DFT results

[PBEsol] monoclinic MgZnSn2O6 in Pm, +0.5% uniaxial strain along [010] (remark: doubtful): mh* (harmonic average over directions) = 0.701 m_e
[PBEsol] orthorhombic Ba2ZrTiO6 in Pmm2, +1.6% uniaxial strain along [100], other dimensions held (remark: doubtful): mh* (harmonic average over directions) = 1.232 m_e
[PBEsol+D3(BJ)] tetragonal Na2Pb2Cl3I3 in P-4m2, at 0.5 GPa: mh* (harmonic average over directions) = 0.600 m_e
[r²SCAN] GeSi2O6 in C222 (remark: doubtful): mh* (harmonic average over directions) = 3.016 m_e
[LDA] calcite-type GaBO3 (remark: doubtful): mh* (harmonic average over directions) = 1.409 m_e
[LAK] rhombohedral PbB2SnO6 in R-3: mh* (harmonic average over directions) = 1.936 m_e
[GLLB-SC] BiSb3Se6, nanosheet (remark: doubtful): mh* (harmonic average over directions) = 1.111 m_e
[r²SCAN+D3(BJ)] monoclinic Al8Te2Se3S3 in Cm: mh* (harmonic average over directions) = 0.695 m_e
[GLLB-SC] triclinic Ge3Se2S4 in P-1 (remark: doubtful): mh* (harmonic average over directions) = 0.735 m_e
[LDA] orthorhombic In2Ga2AlN5 in Imm2, +2% biaxial strain in the (001) plane, other dimensions held: mh* (harmonic average over directions) = 0.240 m_e
[PBE+D3] orthorhombic Cd2MgZnS4 in P222_1: mh* (harmonic average over directions) = 0.438 m_e
[r²SCAN+rVV10] tetragonal SrPbTi2O6 in P4/mmm, -2% biaxial strain in the (001) plane: mh* (harmonic average over directions) = 0.773 m_e, strain energy = 13.04 meV per atom, average in-plane normal stress (+ tensile, − compressive) = -8.770 GPa
[PBEsol] W3MoO12 in I4mm, at 6 GPa (remark: doubtful): mh* (harmonic average over directions) = 1.623 m_e
[optB88-vdW] ScBa2TaO6 in Pmm2: mh* (harmonic average over directions) = 1.661 m_e
[PBE] rhombohedral LiNbO3 in R3c: mh* (harmonic average over directions) = 1.964 m_e
[PBEsol] rhombohedral MgCdSn2O6 in R3, at 10 GPa (remark: doubtful): mh* (harmonic average over directions) = 2.094 m_e